a collision-limit estimate on CCSD(T)//PBE0-D3(BJ) predicts that the gas-phase reaction ZnCl(hmds) → ZnCl + hmds (hmds: bis(trimethylsilyl)amido) (remark: not checked against measurements) has a log10 of an upper bound on the high-pressure rate constant in s⁻¹ (200 °C) of -25.9, a log10 of an upper bound on the high-pressure rate constant in s⁻¹ (300 °C) of -18.0 and a log10 of an upper bound on the high-pressure rate constant in s⁻¹ (400 °C) of -12.4.
ωB97M-V//PBE0-D3(BJ) gives the gas-phase reaction BF3 + H2O → BF2(OH) + HF a reaction enthalpy at 298 K of 9.2 kJ/mol, a Gibbs energy of reaction at 298 K and 1 bar of 8 kJ/mol, a Gibbs energy of reaction at 500 K and 1 bar of 8 kJ/mol and a Gibbs energy of reaction at 700 K and 1 bar of 6 kJ/mol.
HSE06-D3//r²SCAN+rVV10 predicts that Ta(NMe2)5 adsorbed on bare Ge(100), with buckled dimers (p(2×2)) (coverage 0.78 per nm², reacted: split into TaC8H24N4 (on Ge) and C2H6N (on Ge), 1 Ta-N bond opened) (remark: the same calculation in r2SCAN+rVV10 missed its lab check; other products may be lower) has a reactive adsorption energy from the gas (negative if exothermic) of -2.38 eV.
RPBE//rev-vdW-DF2 gives the reaction Ti(N(CH3)2)2Cl* + AlH(CH3)2Cl* → TiH(N(CH3)2)2Cl* + Al(CH3)2Cl* on Al-terminated Al3Ti(110) (remark: only an estimate, as no saddle converged) an activation barrier from the separately adsorbed reactants of 0.69 eV.
RPBE predicts that P substituting for Co at the Σ5 (310)[001] symmetric tilt grain boundary in fluorite CoSi2 (solute coverage 1.12 atoms/nm²) (remark: not checked against measurements; a lower structure may exist) has a segregation energy from the same sort of site in bulk CoSi2 (negative if bound) (most stable site) of -0.48 eV.
r²SCAN gives C at a vacancy trap on the Sc sublattice of scandium trialuminide (Al<sub>3</sub>Sc) in #221 (C coordination: 4 Al + 1 Sc) a shortest C-Al distance of 1.98 Å, a shortest C-Sc distance of 2.25 Å and a distance of C from the nearest ideal Sc site (a vacated one) of 1.93 Å.
r²SCAN+rVV10 gives the reaction O-H* + SiH3(nBu) → O-SiH2(nBu)* + H2 (SiH3(nBu) = butylsilane) on amorphous SiO<sub>2</sub> with 4.1×10¹⁴ OH/cm² (1.45 nm² of surface per supercell) (remark: one patch of a glass that a learned potential made; the slab has a lower form) a H-H distance at the transition state (a bond that the reaction forms) of 1.04 Å, a Si-O distance at the transition state (a bond that the reaction forms) of 1.85 Å, a O-H distance at the transition state (a bond that the reaction breaks) of 1.18 Å, a Si-H distance at the transition state (a bond that the reaction breaks) of 1.71 Å, a lower bound on the transition state's imaginary frequency of 850 cm-1 and a zero-point correction to the transition-state energy (relative to the separated reactants) of -0.08 eV.
optB88-vdW//r²SCAN+rVV10 gives the reaction O-[C4H12NSi]* + Mo(NMe2)4 → O-Mo(NMe2)3* + [C4H12NSi]NMe2 (Mo(NMe2)4 = tetrakis(dimethylamido)molybdenum) at a full inhibitor layer of bis(dimethylamino)dimethylsilane (bound by SiMe2(NMe2)2 + H* → SiC4H12N* + C2H7N; 1.8 per nm²) on amorphous Al<sub>2</sub>O<sub>3</sub> with 7.2×10¹⁴ OH/cm² (1.11 nm² of surface per supercell) (remark: not checked against measurements; one patch of a glass that a learned potential made; the slab has a lower form) a reaction energy (from the separated reactants to the separated products) of 0.67 eV.
ωB97X-D3(BJ) predicts that gaseous AlHI2 (name: hydridodiiodoaluminium) has a Hirshfeld charge on the Al atom of 0.40 e, a Hirshfeld charge on the H atom of -0.14 e and a Hirshfeld charge on each I atom of -0.13 e.
HSE gives Al on Ga's site in zinc-blende GaP in F-43m (neutral) an on-site force constant of Al (in any direction) of 11.7 eV/Å².
r²SCAN+rVV10 predicts that the reaction H2O(g) → O(surface) + H2(g) on bare Cu(110) following oxygen adsorption, 2.8 × 10¹⁴ cm⁻² O added (periodic surface cell, 0.72 nm² in area) (remark: this method missed its lab check; a rebuilt layer, which a real surface needn't reach) has a mean reaction energy (from zero up to this coverage) of 0.45 eV.
DFT-LDA predicts that wz-GaN:Zn,Ti with 16.7% Zn and 16.7% Ti as percentages of all cation sites (stress-free, Ga<sub>32</sub>Zn<sub>8</sub>Ti<sub>8</sub>N<sub>48</sub> SQS supercell, one configuration, monodomain) (remark: the same calculation in r2SCAN+rVV10 missed its lab check) has a piezoelectric constant d33 of 4.9 pm/V, a piezoelectric constant d31 of -2.3 pm/V, a piezoelectric constant d15 of -3.1 pm/V and a piezoelectric constant d33,f of a clamped film (along c) of 3.23 pm/V.